Computed values

Q: What does PBEsol on r2SCAN+rVV10 geometries give for a slab model of the tetragonal HfO2 (001) surface (P42/nmc, free-standing, 6 cation layers) (indexed on a 3.6 × 3.6 × 5.2 Å cell, with 2 × (O replaced by 2 F) on each face per 25 Å² cell) (remark: not checked against measurements; it may have no barrier to the lower form; only metastable)?
A: The surface energy σ (mean of both faces, relative to the crystal and free HF and H2O at 0 K) is -0.75 J/m^2, the energy above the monoclinic bulk (space group P21/c), with HF and H2O referenced to the free molecules at 0 K is -64.0 meV per cation, the surface reaction energy for HF on the bare film, per O swapped for 2 F with H2O eliminated (negative if downhill) is -1.742 eV and the magnitude of the vacuum-level offset between the two faces is 0.00 eV.